First-principles data

| formula | symmetry | case | functional | energy released on reaction with solid Cu [eV per Cu atom] | first-step mass gain due to Cu uptake [%] | energy released on reacting with solid Si [eV per Si atom] | first-step mass gain due to Si uptake [%] |
|---|---|---|---|---|---|---|---|
| Ir4Os2Hf2B | P4/mmm, no. 123 | species: Cu Si | r2SCAN | 0 | 0.0 | 1.34 | 0.8 |